DFT results

Crystal	Space group	System	Theory	Remark	Result
InGa<sub>5</sub>PAs<sub>5</sub>	No. 156	-	PET-MAD-S 1.6 (machine-learned potential)	-	mean phonon thermal conductivity κ<sub>ph</sub> at a temperature of 300 K 18.50 W m-1 K-1; κ<sub>L</sub> perpendicular to c at room temperature 20.93 W m-1 K-1; κ<sub>L</sub> along the c axis at room temperature 13.66 W m-1 K-1; directionally averaged lattice thermal conductivity at room temperature without isotope scattering 18.79 W m-1 K-1
Al<sub>2</sub>In<sub>2</sub>PAsSb<sub>2</sub>	No. 42	-1% uniaxial strain along [100]	PBEsol	-	energy relative to the unstrained structure 0.690 meV/atom; uniaxial stress (tension positive) -0.803 GPa
MgCdZn<sub>2</sub>Se<sub>4</sub>	No. 160	on the lattice of MgCdZn2S4	PBEsol	doubtful	relative permittivity ε<sub>r</sub> (electronic contribution, averaged over directions) 6.684; isotropically averaged refractive index n(λ → ∞) 2.585
Zr<sub>4</sub>Mo	No. 12	-	HSE06	-	calculated band gap 0.00 eV
Ag2InGaSe4	I-4	-	HSE06	-	atomic volume 26.7 Å^3/atom
Sn<sub>2</sub>GeSi	No. 25	+0.75% biaxial strain in the (001) plane	r²SCAN+D3(BJ)	-	density of states within about 0.2 eV of the Fermi energy 0.034 states/eV per atom; energy relative to the unstrained structure 0.976 meV/atom; average in-plane stress (tensile positive) 0.743 GPa
Mg<sub>4</sub>SnS<sub>3</sub>Se<sub>2</sub>	No. 44	-	LDA	-	average electron effective mass 0.31 m0
InAlSb<sub>2</sub>	No. 156	-	AM05	-	atomic volume 32.1 Å^3/atom